Calculated properties

Co2NiAgAl4 in Cmmm, No. 65, neutral Al on the Ni site (AlNi), vs. pure elements, 32 atoms/cell
functional: HSE06
remark: doubtful: it includes the strain energy of another functional's geometry
formation enthalpy: 2.01 eV

ZnLaSn in I4/mmm, No. 139
functional: PBEsol
remark: doubtful: it relaxed to a cell whose proportions differ from the given one's by over 8%
Debye temperature ΘD from the average sound velocity: 246.2 K